With r2SCAN, we obtain for BaCo2NbN3 (No. 11) a formation energy from the elements of -0.66 eV/atom.